{"compound": "HfGa2-type TiAl₂ (001)", "system": "17.9 Å film", "method": "DFT (PBE)", "electron work function [eV]": 4.26}
{"compound": "TaS2", "system": "I substituting for S in a sheet, 1 in 24", "method": "DFT (PBEsol)", "remark": "doubtful", "electron work function [eV]": 5.96}
{"compound": "Ti", "system": "thin (10-10)-oriented layer, about 13 Å thick, with Ta for the outermost Ti", "method": "WC", "electron work function [eV]": 3.82}
{"compound": "Al₂Cd", "system": "thin (100)-oriented layer, about 9 Å thick ({110} on the underlying cubic axes), with Sn for the outermost Cd", "method": "DFT (PBE)", "electron work function [eV]": 3.86}
{"compound": "Pd (001)", "space_group": "Fm-3m", "system": "3.9 Å film", "method": "WC", "electron work function [eV]": 5.04, "expt.": "Pd (fcc, Fm-3m): work function 4.97 eV (photoelectric)"}
{"compound": "CoNiAs₂ (11-20)", "space_group": "P-3m1", "system": "7.2 Å film", "method": "DFT (PBE)", "electron work function [eV]": 4.96}
{"compound": "AuGa", "system": "thin (001)-oriented layer, about 13 Å thick", "method": "DFT (PBE)", "electron work function [eV]": 4.27}
{"compound": "TiTaC₂ (11-20)", "space_group": "R-3m", "system": "4.6 Å film", "method": "DFT (PBE)", "electron work function [eV]": 3.61}
{"compound": "MgPb (100)", "space_group": "C2/m", "system": "16.4 Å film", "method": "vdW-DF2", "electron work function [eV]": 3.50}
{"compound": "Mn₂CuSn (100)", "space_group": "Ama2", "system": "6.4 Å film", "method": "DFT (PBEsol)", "electron work function [eV]": 4.47}
{"compound": "La₂BiO₂ (100)", "space_group": "I4/mmm", "system": "4.1 Å film", "method": "r2SCAN meta-GGA", "electron work function [eV]": 3.64}
{"compound": "CrSi2-type TaGe₂ (0001)", "system": "4.5 Å film", "method": "DFT (PBE)", "electron work function [eV]": 4.33}
{"compound": "TaSi3C4", "space_group": "P3m1", "system": "(11-20) surface, 7.8 Å film", "method": "RPBE", "electron work function [eV]": 4.05}
{"compound": "ZrWC₂", "system": "thin (11-20)-oriented layer, about 9 Å thick (on the ordered crystal's own axes), with Mo for the outermost W", "method": "DFT (PBEsol)", "electron work function [eV]": 3.75}
{"compound": "ordered Sn₀.₅Ge₀.₅STe", "system": "nanosheet", "method": "rev-vdW-DF2", "remark": "doubtful", "electron work function [eV]": 5.41}
{"compound": "hcp Rh", "space_group": "P63/mmc", "system": "(10-11) surface, 10.4 Å film", "method": "DFT (PBE)", "electron work function [eV]": 5.07, "expt.": "Rh (fcc, Fm-3m): work function 4.98 eV (298 K)"}
{"compound": "BN", "system": "thin (110)-oriented layer, about 9 Å thick, with In for the outermost B", "method": "DFT (PBEsol)", "electron work function [eV]": 4.17}
{"compound": "ThCr2Si2-type BaRu₂As₂ (101)", "system": "7.9 Å film", "method": "DFT (PBE)", "electron work function [eV]": 4.13}
{"compound": "fcc Cu (111)", "system": "4.2 Å film", "method": "DFT (PBEsol)", "electron work function [eV]": 4.90, "expt.": "work function 4.86 eV (single crystal, (111) face, photoelectric)"}
{"compound": "TiPdSi₂ (100)", "space_group": "Pmn2₁", "system": "9.8 Å film", "method": "DFT (PBE)", "electron work function [eV]": 4.43}
{"compound": "TiW (100)", "space_group": "Cmmm", "system": "4.7 Å film", "method": "r²SCAN+SOC", "electron work function [eV]": 3.61}
{"compound": "L10 MnGa", "space_group": "P4/mmm", "system": "(110) surface, 7.6 Å film", "method": "DFT (PBE)", "electron work function [eV]": 4.33}
{"compound": "Ru₂Al₃ (001)", "space_group": "I4/mmm", "system": "21.5 Å film", "method": "DFT (PBEsol)", "electron work function [eV]": 3.35}
{"compound": "Hf2ZrSe3Te3", "space_group": "Cm", "system": "sheet, 1 layer", "method": "r2SCAN meta-GGA", "electron work function [eV]": 4.90}
{"compound": "PtSi", "system": "thin (010)-oriented layer, about 7 Å thick, with Ti for the outermost Pt", "method": "DFT (PBE)", "electron work function [eV]": 4.00}
{"compound": "Au5Ag", "system": "(100) film, about 14 Å thick ({111} on the underlying cubic axes), with Zn for the outermost Au", "method": "DFT (PBE)", "electron work function [eV]": 4.39}
{"compound": "FeB-type ZrSi (010)", "system": "3.8 Å film", "method": "PW91", "electron work function [eV]": 3.87}
{"compound": "HfTaS2Te2", "space_group": "P2/m", "system": "sheet, 1 layer", "method": "DFT-LDA", "electron work function [eV]": 4.89}
{"compound": "AgIn (100)", "space_group": "C2/m", "system": "14.3 Å film", "method": "optB88-vdW", "remark": "doubtful: the cells may differ in a second way, such as a distortion that only some of them made, so their differences needn't come from the stated change", "electron work function [eV]": 4.28}
{"compound": "AuCu3-type YSn3", "space_group": "Pm-3m", "system": "(111) surface, 10.7 Å film", "method": "r2SCAN meta-GGA", "electron work function [eV]": 3.91}
{"compound": "Mn2AlB2 MAB phase", "space_group": "Cmmm", "system": "(100) surface, 5.7 Å film", "method": "DFT (PBEsol)", "electron work function [eV]": 4.31}
{"compound": "Mg₂CdO₃ (10-10)", "space_group": "P-3m1", "system": "10.8 Å film", "method": "DFT (PBEsol)", "electron work function [eV]": 3.48}